scheelite LuNbO4 [I41/a] / r2SCAN meta-GGA / calculated band gap 4.2 eV
SrCd2Bi2 [P-3m1] / HSE06 hybrid DFT / calculated band gap 0.0 eV
Heusler Co2FeSi, strained +5.4% in shear between [001] and [110] / DFT (PBEsol) / calculated band gap 0.0 eV
MgSc3Cu2 [P4/mmm] / DFT-LDA / calculated band gap 0.0 eV
ScPd5Sb [P4/mmm] / DFT (PBEsol) / calculated band gap 0.0 eV
Ti2MoAl3 [Cmmm] / HSE06 hybrid DFT / calculated band gap 0.0 eV
Se [C2/c] / HSE06+D3(BJ) / calculated band gap 1.8 eV; vs measured: Se (P3121): band gap = 1.8 eV (0 K)
Sr3Zn4Si2 [C2/m], 6 GPa / HSE06 hybrid DFT / calculated band gap 0.0 eV
Si2C3 [C2/m], +2% uniaxial strain along [100], other dimensions held / WC / calculated band gap 1.0 eV
Ag4SiCO6 [Pm] / OFR2 (remark: doubtful: the gap is so narrow that the bands may be crossed or inverted) / calculated band gap 0.1 eV
ZrMn2Zn3 [P4/mmm], (001) in-plane biaxial strain of -2% / DFT (PBEsol) / calculated band gap 0.0 eV
C2H4O2SSe [Pc], 1.5 GPa / RS-DDH / calculated band gap 5.3 eV